PBEsol gives cluster of 6 Pd atoms on Ag(111) (without surface reaction) (remark: the same calculation in r2SCAN+rVV10 missed its lab check; rests on an intact structure that is metastable against reacting with the surface) an energy of the heaped or upright form less the flat-lying form of 0.70 eV.